Calculated properties

| formula | method | remark | Mg interstitial(cy) migration barrier along [11̄0] [eV] |
|---|---|---|---|
| Mg diffusion along the Σ9 (114)[1-10] symmetric tilt grain boundary in bcc Mo | r2SCAN | this method missed its lab check; may depend on the cell's width | 1.49 |